Simulation summary

[RPBE] CoAl2 (Fddd): volume = 14.1 Å³ per atom